First-principles data

With BLYP, we obtain for double perovskite Cs2NaYBr6 ((001) in-plane biaxial strain of +1.6%) (remark: doubtful) a mean electron effective mass of 1.76 m_e. With PBEsol, we obtain for Li2CuPS4 (I-42m) a mean electron effective mass of 0.48 m_e.